{"formula": "CoFe7", "sg": "I4/mmm, No. 139", "case": "neutral Fe vacancy (site 1 of 3), biaxial ε∥ = -2.4% on (001), 32 atoms/cell", "xc": "DFT-PBEsol", "remark": "doubtful", "density of states within about 0.4 eV of the Fermi level [states/eV per atom]": 0.856}
{"formula": "Nb3Sb", "sg": "P42/mmc", "case": "Pb substituting for Sb, under -2.4% of biaxial strain in the (001) plane, 25% Pb", "xc": "DFT (r2SCAN)", "remark": "doubtful", "density of states within about 0.4 eV of the Fermi level [states/eV per atom]": 0.583}
{"formula": "Al3Ni2Co", "sg": "P-3m1, No. 164", "case": "Zn incorporated on the Co sublattice, 1/6 substitution", "xc": "DFT-PBEsol", "density of states within about 0.4 eV of the Fermi level [states/eV per atom]": 0.515}
{"formula": "SrGa2", "sg": "P6/mmm", "case": "neutral Ga vacancy, 24-atom cell", "xc": "DFT-PBEsol", "density of states within about 0.4 eV of the Fermi level [states/eV per atom]": 0.466}
{"formula": "Mo6AlPt", "sg": "Pm-3", "xc": "DFT-PBEsol", "density of states within about 0.4 eV of the Fermi level [states/eV per atom]": 0.657}
{"formula": "monoclinic BiBaO3", "sg": "C2/m, No. 12", "case": "neutral Bi vacancy (site 1 of 2), simulation box of 30 atoms", "xc": "DFT-PBE", "density of states within about 0.4 eV of the Fermi level [states/eV per atom]": 0.101}
{"formula": "NbTi3C4", "sg": "Pmmm", "case": "B substituting for C (site 2 of 3), 25% B", "xc": "AM05", "density of states within about 0.4 eV of the Fermi level [states/eV per atom]": 0.193}
{"formula": "W4Te3S5", "case": "sheet", "xc": "DFT (r2SCAN)", "density of states within about 0.4 eV of the Fermi level [states/eV per atom]": 0.198}
{"formula": "OsO3", "sg": "Pm-3m", "case": "N substituting for O, 1 in 24", "xc": "DFT (r2SCAN)", "density of states within about 0.4 eV of the Fermi level [states/eV per atom]": 0.336}
{"formula": "CaF2-type NiSi2", "case": "neutral Si antisite on the Ni site, simulation box of 24 atoms", "xc": "DFT-PBEsol", "density of states within about 0.4 eV of the Fermi level [states/eV per atom]": 0.290}
{"formula": "SnW2S6", "sg": "P3m1, No. 156", "xc": "PBE+D3(BJ)", "density of states within about 0.4 eV of the Fermi level [states/eV per atom]": 0.089}
{"formula": "Ti3Ta3Al2C4", "sg": "P3m1", "case": "V substituting for Ti (site 1 of 3), 16.7% V", "xc": "DFT (LDA)", "density of states within about 0.4 eV of the Fermi level [states/eV per atom]": 0.384}